hybrid DFT (HSE06) run on IrPt8 (space group I4/mmm), (001) facet, 3.9 Å film (remark: doubtful: it includes the strain energy of another functional's geometry) finished: surface energy σ = 2.04 J/m²
PET-MAD-S 1.6 (machine-learned potential) run on PtRhScSn (space group I-4m2), (100) facet, 4.2 Å film finished: surface energy σ = 1.30 J/m²